Calculated properties

WVSeTe3 [#156] was studied in optB88-vdW, where its density of states within about 0.2 eV of the Fermi level equals 0.255 states/eV per atom, its spin polarisation near the Fermi level equals -47.32 % and its largest spin moment on one atom equals 0.978 μB.
Within GGA-PBEsol, CdGePAs [#160] is found to have a density of states within about 0.2 eV of the Fermi level of 0.355 states/eV per atom and a mean Fermi velocity of 3.887 10⁵ m/s.